Compound  Space group  Case  Method  Remark  Result
capture of a free electron by vapor-phase InH2(OH2) with dissociation to InH2⁻ + H2O  -  -  r²SCAN-D4//ωB97X-D3(BJ)  not checked against measurements  0 K thermochemical threshold energy -0.92 eV
the gas-phase dissociative ionization e⁻ + B(iPr)Cl2 → BCl2 + iPr⁺ + 2 e⁻  -  -  PBE0-D3(BJ)//ωB97X-D3(BJ)  not checked against measurements  0 K thermochemical threshold energy 11.41 eV
α-quartz SiO2  P3221  Cd on Si's site, net spin 1 μB at charge -1 and 0 μB at charge -2  HSE06  -  double acceptor level (2-/-) above E_v 3.13 eV; double acceptor level (2-/-) below E_c 4.69 eV
amorphous multicomponent oxide with In, Ga and Zn cations in a mole ratio of 1:1:2  -  Zn atom (bonded to 4 O at 1.87 to 2.09 Å), non-defective cell, melt-quench realization 4  r2SCAN  such values missed their lab check; a learned potential made the glass  ⁶⁷Zn quadrupolar coupling constant C_Q -32.6 MHz; η (EFG) 0.15
rutile (titania)  -  missing O atom (VO), spin-1 center in the 0 charge state, symmetry close to C1  r²SCAN on HSE06 geometries  -  total oxygen spin population 0.03 electrons; total titanium spin population 1.98 electrons
amorphous-phase InGaZnO4  -  O atom (bonded to 1 In, 1 Ga and 2 Zn at 1.85 to 2.22 Å), non-defective cell, melt-quench realization 5  r2SCAN  such values missed their lab check; a learned potential made the glass  NQCC C_Q for ¹⁷O 2.71 MHz; η (EFG) 0.65
CuAu-ordered Ga0.5Al0.5As  -  Mg interstitial (Mg_i), alloy with ordered site occupancies  HSE06  a lower state may be missing; the guest may have taken a host atom's site; this method missed its lab check  transition level (0/2+) above E_v 1.19 eV; transition level (0/2+) below E_c 0.66 eV
the gas-phase dissociative ionization e⁻ + SnCl3(OiPr) → SnCl2(OiPr) + Cl⁺ + 2 e⁻  -  -  B2GP-PLYP-D3(BJ)//ωB97X-D3(BJ)  not checked against measurements  0 K thermochemical threshold energy 16.43 eV
isolated neutral Zr–Sn atom pair  -  energy: CM frame, scattering: classical, potential: repulsive part, state: lowest found  scalar-relativistic ωB97M-V  not checked against measurements  transport cross-section σ_tr at E = 100 eV 5.37 Å²; transport cross-section σ_tr at E = 300 eV 3.34 Å²; transport cross-section σ_tr at E = 1000 eV 1.86 Å²; transport cross-section σ_tr at E = 3000 eV 0.994 Å²
elementary step MoO(NH3)Cl* → MoO(NH2)Cl* + H* on β-Mo2N(001) (Mo/N termination)  -  -  rev-vdW-DF2  this method missed its lab check  transition-state energy relative to the adsorbed reactant 1.12 eV
hexagonal lanthana  -  Mn substitutional on La (MnLa), total magnetic moment 2 μB for q = +2 and 3 μB for q = +1  HISS  one charge is never the lowest (negative U); the carrier changes its orbital on the way; such barriers missed their lab check, and real ones can be far lower  Marcus barrier for conduction-band electron capture by the +2 charge state 1.10 eV
native cobalt oxide, modelled as wurtzite CoO(0001) with 5.7 bridging OH/nm²  -  reaction [C6H6N]* + Hf(NMe2)4 → NMe2* + [C6H6N]Hf(NMe2)3 (Hf(NMe2)4 = tetrakis(dimethylamido)hafnium) at a full inhibitor layer of aniline (bound by aniline + OH* → C6H6N* + H2O; 3.6 per nm²), less one molecule per cell,, lateral cell area 1.40 nm², under 10 Pa of gas  transition-state theory on r²SCAN+rVV10  not checked against measurements; in the adsorbed product the ligand only bridges to the surface; with estimated vibrations  Arrhenius activation energy for desorption of the gaseous product at 250 °C 1.17 eV; log10 of the product desorption prefactor in s⁻¹ (250 °C) 21.0; 250 °C desorption rate constant of the gaseous product, as log10(k/s⁻¹) 9.7
HNMe2 adsorbed on β-Si3N4(0001) with 6.0 NH2 and 6.0 NH per nm²  -  coverage 0.67 per nm², intact  RPA+rSE@PBEsol//r²SCAN+rVV10  not checked against measurements  E_ad (negative values indicate attraction to the surface) -0.37 eV
clean Mo(110) surface  -  reaction MoO2Cl2 → MoOCl2* + O* at a full inhibitor layer of pivalic acid (bound by tBuCOOH → C5H9O* + O* + ½ H2; 2.6 per nm²), simulation cell cross-section 1.54 nm²  r²SCAN+rVV10  not checked against measurements; the inhibitors move aside, over an unknown barrier  reaction energy to the adsorbed products, relative to the separated reactants -2.70 eV
the reaction SiOCH(CH3)2* → CH3CH(CH3)O* + Si* on Si-terminated C54-TiSi2(111)  -  -  harmonic transition-state theory on optB88-vdW//rev-vdW-DF2  the same calculation in rev-vdW-DF2 missed its lab check on barriers; the surface itself rearranges  log10 of the reverse rate constant in s⁻¹ at 300 °C, per site at unit coverages 4.6
FE KNbO3 (tetragonal, P4mm, (001) orientation) contacted on both sides by TiC(001) electrodes shorted together  -  16 cation planes thick, ending in NbO2 below and KO above, rock-salt TiC strained to fit the film, abrupt single-domain model, polarized toward the top interface, at the interface that the polarization points toward  r²SCAN+rVV10  not checked against measurements; the electrode is strained by up to 8.1%  areal density of contacts between potassium in the film and carbon in the electrode 25.4 per nm²; d_min(K_film–C_electrode) 3.30 Å; mean contact distance d(K_film–C_electrode) 3.30 Å
isolated neutral Na–Ta atom pair  -  b = 0 trajectory on the lowest electronic state found, as a function of relative translational energy  scalar-relativistic PBE0  not checked against measurements  r_min at 300 eV 0.736 Å; r_min at 1000 eV 0.524 Å; r_min at 3000 eV 0.3602 Å
gas-phase dissociative electron attachment e⁻ + CoCl2(tmeda) → CoCl(tmeda) + Cl⁻  -  tmeda: tetramethylethylenediamine  r²SCAN-D4//ωB97X-D3(BJ)  not checked against measurements  0 K thermochemical threshold energy 0.66 eV
interstitial C at the asymmetric 53° grain boundary (12 -10 -2 3)/(-4 -6 10 13) in hcp Ru  -  site ranked 64 of 123 from the most stable by a learned potential, 0.77 solute atoms per nm²  LAK + Landauer transport  the same calculation in r2SCAN missed its lab check on pure metals' clean boundaries  solute-induced increase in specific grain boundary resistance 0.022 fΩ m²; specific resistance 0.817 fΩ m²; mean grain-boundary reflection probability for electrons from the (12 -10 -2 3) grain 52.9 %; mean grain-boundary reflection probability for electrons from the (-4 -6 10 13) grain 60.0 %; Landauer G/A 0.6913 ×10¹⁵ S/m²
OH⁻-mediated Si–N bond scission in the SiBN model cluster Si(OH)3-NHBH2 in water  -  3 extra explicit H2O, [etchant] = 1 M, associative pathway  B3LYP-D4/C-PCM  this method missed its lab check; ωB97M-V's Si-N barriers are far below those from measured etch rates  Gibbs free energy increase at 25 °C between the two points that define the ωB97M-V barrier 90.0 kJ mol⁻¹
gaseous Al(iBu)  -  name: isobutylaluminium  ωB97M-V without VV10//ωB97X-D3(BJ)  not checked against measurements  mean static electronic polarisability 14.3 Å³
CuAl2 (copper dialuminide)  I4/mcm, #140  Zr diffusion by exchange with a vacancy, on the Al sublattice, in a pair with one Al vacancy  r2SCAN  this method missed its lab check; an upper bound  E_a for diffusion at constant c_v 0.74 eV
the reaction (EtCp)* → cyclo[C(CHCH3)CHCHCHCH]* + H* on Ni-terminated δ-Ni2Si(100) (axes b < a < c)  -  -  rev-vdW-DF2  -  d_TS(C-H), breaking bond 1.67 Å; modulus of the imaginary harmonic frequency of the transition structure on a rigid slab 752 cm⁻¹; net adsorbate charge at the transition state from Bader analysis -0.40 e; ZPE difference between transition state and initial state -0.17 eV
cubic indium(III) oxide  -  vacancy–Ga defect pair (VIn–GaIn), at the energy minimum of the migration path  HSE06  a rival form or path lies close; not checked against measurements  relaxation volume in charge state -3 with the Fermi level at the valence band maximum -0.7 Å³; relaxation volume in charge state -3 with the Fermi level at the conduction band minimum -18.5 Å³
isolated neutral F–Tl atom pair  -  different orbitals for different spins, lowest state found  scalar-relativistic r²SCAN  -  spin-squared expectation value ⟨S²⟩ at 0.6 Å 2.00; spin-squared expectation value ⟨S²⟩ at 0.7 Å 2.01; spin-squared expectation value ⟨S²⟩ at 0.8 Å 2.01; spin-squared expectation value ⟨S²⟩ at 0.9 Å 2.01; spin-squared expectation value ⟨S²⟩ at 1 Å 2.01; spin-squared expectation value ⟨S²⟩ at 1.1 Å 2.00
CHNH2* → CHNH* + H* step on the Al-terminated γ-TiAl(110) slab  -  -  r²SCAN+rVV10//rev-vdW-DF2  not checked against measurements; the slab's lower magnetic state isn't used  reaction energy at infinite separation of the adsorbed species -0.65 eV
OH-terminated amorphous Al2O3 (7.2 OH nm⁻²)  -  tricarbonyl(trimethylenemethane)ruthenium adsorbed on a full inhibitor layer of acetic acid (bound by AcOH + OH* → C2H3O2* + H2O; 5.4 per nm²), less one molecule per cell,, simulation cell cross-section 1.11 nm²  transition-state theory on optB88-vdW//r²SCAN+rVV10  not checked against measurements; one patch of a glass that a learned potential made; the reference layer relaxed to a lower form; the slab has a lower form; with estimated vibrations  log10 of the rate coefficient for molecular desorption in s⁻¹ at 150 °C 9.7; log10 of the rate coefficient for molecular desorption in s⁻¹ at 250 °C 11.2; log10 of the rate coefficient for molecular desorption in s⁻¹ at 350 °C 12.2
RuSi (ruthenium monosilicide)  Pm-3m, #221  S interstitial (S_i), most stable position, S coordination: 2 Si + 4 Ru, S source: S2(g)  r²SCAN+rVV10 on rescaled r²SCAN geometries  not checked against measurements; the small cell strains the interstitial, raising its energy  dissolution energy neglecting zero-point vibrations 6.02 eV; solution energy including r2SCAN zero-point energy 6.07 eV
zinc-blende gallium(III) arsenide  F-43m, #216  H–B defect pair (H_i–B_Ga), charge -1, atom: B with 1 H at 1.20 Å and 3 As at 2.13 Å, part of the defect  r2SCAN  -  B Bader charge q (ground state) 0.78 e
intermediate 2 of the Hf(OH)3-OHf(OH)3 + HF2⁻ reaction in water (Hf–O scission, cluster model of HfO2)  -  3 further explicit waters, etchant at 1 mol/L, a path on which the metal first binds the new group; at this point: with the bond whole and a new group other than water on the metal  B3LYP-D4/C-PCM  -  hafnium–oxygen separation along the bond to the leaving group 2.166 Å; internuclear separation R(Hf–F) of the new bond 2.004 Å; bond angle between the newly attached and departing groups 164 deg
the gas-phase reaction SnH3(vinyl) → SnH4 + C2H2  -  -  ωB97M(2)//PBE0-D3(BJ)  not checked against measurements  enthalpy of activation at 298 K (one step) 358.9 kJ mol⁻¹
amorphous multicomponent oxide with In, Ga and Zn cations in a mole ratio of 5:1:6  -  O atom (bonded to 1 Ga and 3 Zn at 1.86 to 2.14 Å), non-defective cell, melt-quench realization 3  LAK on r²SCAN geometries  such values missed their lab check; a learned potential made the glass  NQCC C_Q for ¹⁷O -3.31 MHz